Simulation summary

| Formula | Symmetry | Case | Functional | Remark | Work function Φ [eV] | observed |
|---|---|---|---|---|---|---|
| Ir4Ni5 | I4/mmm | (110) surface, 11.0 Å film | vdW-DF2 | - | 5.1 | - |
| Ag4Au5(100) surface | I4/mmm, tetragonal | slab thickness = 13.0 Å | DFT-r2SCAN | - | 4.7 | - |
| Ir2Ni(110) surface | Immm, orthorhombic | slab thickness = 13.0 Å | DFT-r2SCAN | - | 5.4 | - |
| InSb-IV(110) surface | Cmcm, orthorhombic | slab thickness = 13.0 Å | DFT-PBEsol | - | 4.5 | InSb (F-43m): work function 4.75 eV (single crystal, (110) face, n-type) |
| GaRhSe3 | - | Zn dopant on a Ga site (Zn_Ga) in a sheet, 1 in every 4 substituted | DFT-PBEsol | doubtful | 5.5 | - |
| AuIn8(101) surface | I4/mmm, tetragonal | slab thickness = 8.2 Å | WC | - | 4.0 | - |
| HfSbTe4 | C2/m | sheet, 1 layer | vdW-DF3-opt2 | - | 5.5 | - |
| MnNbRuTi(110) surface | P4mm, tetragonal | slab thickness = 6.4 Å | r2SCAN+rVV10 | doubtful | 4.5 | - |
| Ga4PtRu3(10-10) surface | R-3m, rhombohedral | slab thickness = 3.7 Å | DFT-PBEsol | - | 4.6 | - |
| GaGeY(11-20) surface | P3m1, trigonal | slab thickness = 8.2 Å | DFT-r2SCAN | - | 4.2 | - |
| SbSiTi(100) surface | P4/nmm, tetragonal | slab thickness = 7.2 Å | r2SCAN+D3(BJ)-ATM | - | 4.3 | - |
| PdNiIn3 | P-3m1 | (10-10) surface, 7.7 Å film | DFT-HSE06 | - | 4.3 | - |